Calculated properties

Formula	Symmetry	Theory	Effective hole mass parallel to b [mₑ]	Hole eff. mass (2° from [10−1]) [mₑ]	Hole effective mass at 22° from the c* axis [mₑ]
KTlGeS3	C2/m, monoclinic	r²SCAN+rVV10	0.51	2.0	4.4